[DD-PBE0] InGa3Te3S [P3m1]: theoretical minimum vertical band gap = 1.181 eV
[GW (G₀W₀@r2SCAN)] triclinic Ga4Pb3MgO10 [P1, #1]: theoretical minimum vertical band gap = 4.370 eV
[GGA-PBEsol] RbNbO3 [R3m], on the lattice of KNbO3: theoretical minimum vertical band gap = 2.787 eV
[GGA-PBEsol] orthorhombic BiIrTe [Pca21, #29]: theoretical minimum vertical band gap = 0.497 eV